Computed values

reaction Zr(CH3)* → Zr* + CH3* on Si-terminated ZrSi2(021) (axes c < a < b) | rev-vdW-DF2 (remark: an earlier saddle may be higher) | zirconium-carbon distance in the activated complex (bond being broken): 3.39 Å | absolute value of the transition-state imaginary frequency, frozen slab: 76 cm⁻¹ | q_ads(TS), net Bader charge: 0.38 e | zero-point energy contribution to the forward activation barrier: 0.06 eV